Calculated properties

Calculations on a Ga-on-Ge substitution in Na2GeS3 in P2_1/c, no. 14 (dopant: Ga, 25%) with WC yield a total spin moment per cell of 0.911 Bohr magnetons and a largest atomic spin magnetic moment of 0.338 Bohr magnetons.